Computed values

* amorphous Al2O3 surface bearing 7.2 OH groups per nm², reaction W(CO)6 → W(CO)5* + CO, in-plane cell area 1.11 nm²: HSE06-D3(BJ)//r²SCAN+rVV10 (remark: r2SCAN+rVV10 missed its lab check on barriers; includes a surface proton's move; one patch of a glass that a learned potential made; other bonds change too; the slab has a lower form) barrier height measured from the adsorbed state 1.38 eV
* gaseous SiMeCl, name: chloro(methyl)silicon: binary-encounter-Bethe (BEB) theory on Hartree-Fock orbitals with an ωB97M-V threshold (remark: not checked against measurements) k_ion (Maxwellian electrons, k_BT = 2 eV) 3.8e-16 m³/s, k_ion (Maxwellian electrons, k_BT = 3 eV) 2.7e-15 m³/s, k_ion (Maxwellian electrons, k_BT = 5 eV) 1.6e-14 m³/s, k_ion (Maxwellian electrons, k_BT = 10 eV) 7.4e-14 m³/s
* free-standing (001) slab of antipolar orthorhombic (Pbca) ZrO2 with 2 cation layers, indexing cell: 10.1 × 5.3 × 5.1 Å, adsorbates: none: r²SCAN+rVV10 (remark: not checked against measurements; the film left that phase as it relaxed, and what it became depends on the search) eff. coordination no., cation layer 1 from the surface, avg. of both faces 4.7
* amorphous Si3N4 with 4.3 NH2 and 4.3 NH per nm², reaction [C8H17O3P]H* + MoCl5 → [C8H17O3P]MoCl4* + HCl at a full inhibitor layer of octylphosphonic acid (bound by OctPO3H2 + NH2* → PC8H18O3* + NH3; 4.3 per nm²), less one molecule per cell,, 1.16 nm² cell: r²SCAN+rVV10 (remark: an unconfirmed saddle; one patch of a glass that a learned potential made; the reference layer relaxed to a lower form; the slab has a lower form) partial charge of the reacting H atom at the transition state from Bader analysis 0.49 e, partial charge of the reacting O atom at the transition state from Bader analysis -1.42 e, partial charge of the reacting Mo atom at the transition state from Bader analysis 2.17 e, partial charge of the reacting Cl atom at the transition state from Bader analysis -0.42 e